Simulation summary

Task: estimate the GGA-PBEsol result for Ga3AlP3Sb (Amm2).
Answer: Hill-averaged shear modulus G_H 42.50 GPa, E_VRH 106.6 GPa, Poisson's ratio (Voigt–Reuss–Hill average) 0.254, Vickers hardness (empirical model) 6.418 GPa, longitudinal sound velocity v_l (polycrystalline) 5.528 km s⁻¹ and isotropic aggregate V_S 3.175 km s⁻¹

Task: estimate the vdW-DF3-opt1 result for tetragonal ordered W0.5Mo0.5Ge0.75Si1.25 (P4mm).
Answer: density of states within about 0.4 eV of the Fermi energy 0.179 states/eV per atom

Q: What does r²SCAN+D3(BJ) give for rhombohedral tantalum(IV) sulfide (R-3m) (-1.6% uniaxial strain along [1-100])?
A: The average Poisson strain is 0.306 %.

Q: What does HSE06 give for rhombohedral potassium tribromide (R-3m)?
A: The volume is 48 A^3/atom.

Q: What does GGA-PBEsol give for Tl3TeBr (C2/m) (+3% biaxial strain in the (100) plane)?
A: The lowest optical phonon frequency at Γ (imaginary shown as negative) is 16.36 1/cm.

Task: estimate the r²SCAN result for V4Pd (I4/mmm).
Answer: mass density 7.589 g/cm3, avg. NN distance r_NN 2.571 angstrom, a 2.997 angstrom, cell parameter along the c axis 15.11 angstrom and ⟨d⟩ from the V site to its 14 NNs 2.765 angstrom

Q: What does r²SCAN give for orthorhombic BaAg2SnO4 (I222)?
A: The enthalpy of formation is -1.4 eV atom⁻¹.

Q: What does r²SCAN give for orthorhombic NbNi2 (Immm) (+1.2% biaxial strain in the (001) plane)?
A: The longest Ni–neighbour distance in the first coordination sphere is 2.838 angstrom and the out-of-plane strain ε_⊥ for the (001) orientation is -0.952 %.

Task: estimate the OFR2 result for rhombohedral PdNiGe2Si2 (R-3m) (on the lattice of CoNiGe2Si2).
Answer: density of states within about 0.2 eV of the Fermi energy 0.316 states/eV per atom

Q: What does r²SCAN+D4 give for monoclinic BaAgIBr2 (C2/m)?
A: The static relative permittivity is 8.

Task: estimate the HSE06 result for BaSrWMoO8 (I-4).
Answer: calculated band gap 5.8 eV

Task: estimate the GGA-PBEsol result for tetragonal SrNbO3 (P4/mbm).
Answer: density of states within about 0.2 eV of the Fermi energy 0.242 states/eV per atom and ΔE relative to I4/mcm -4.19 meV/atom

Q: What does HSE06 give for monoclinic ordered Rb0.5Cs0.25K0.25AgTe (C2/m)?
A: The calculated smallest valence-to-conduction band gap at the same k-point is 1.292 eV.

Q: What does MACE-MPA-0 (machine-learned potential) give for tetragonal CaGeN (P4/nmm) (+3% uniaxial strain along [001], other dimensions held)?
A: The ΔE vs. the undeformed cell is 9.328 meV/atom and the uniaxial stress (+ tensile, − compressive) is 5.854 GPa.

Task: estimate the r²SCAN result for orthorhombic PbTi2SnO6 (Amm2).
Answer: calculated smallest valence-to-conduction band gap at the same k-point 1.588 eV

Task: estimate the SG4 result for monoclinic ordered Sr0.5Ca0.5LaPt4 (C2/m).
Answer: density of states within about 0.4 eV of the Fermi energy 0.649 states/eV per atom and energy of mixing ΔE_mix (reference states: CaLaPt4 and SrLaPt4, both in space group Immm) 2.796 meV/atom